{"compound": "Ba₂WO₅", "space_group": "Pnma", "method": "r2SCAN, from the elastic constants", "polycrystalline longitudinal sound velocity [km/s]": 4.59, "v_t (polycrystal) [km/s]": 2.56, "Debye temperature (T_D) derived from the elastic tensor [K]": 341}
{"compound": "CuGaSeS", "space_group": "I2₁2₁2₁", "method": "r2SCAN, from the elastic constants", "polycrystalline longitudinal sound velocity [km/s]": 4.97, "v_t (polycrystal) [km/s]": 2.65, "Debye temperature (T_D) derived from the elastic tensor [K]": 320}
{"compound": "ThMg₃₅B₇₂", "space_group": "P6/mmm", "method": "r2SCAN, from the elastic constants", "polycrystalline longitudinal sound velocity [km/s]": 10.38, "v_t (polycrystal) [km/s]": 6.49, "Debye temperature (T_D) derived from the elastic tensor [K]": 972}
{"compound": "Hf₂N₂Po", "space_group": "P4₂/nmc", "method": "r2SCAN, from the elastic constants", "polycrystalline longitudinal sound velocity [km/s]": 4.24, "v_t (polycrystal) [km/s]": 2.12, "Debye temperature (T_D) derived from the elastic tensor [K]": 249}
{"compound": "RbPt₃In₅Ga", "space_group": "Pmmn", "method": "r2SCAN+rVV10, from the elastic constants", "polycrystalline longitudinal sound velocity [km/s]": 2.71, "v_t (polycrystal) [km/s]": 1.38, "Debye temperature (T_D) derived from the elastic tensor [K]": 154}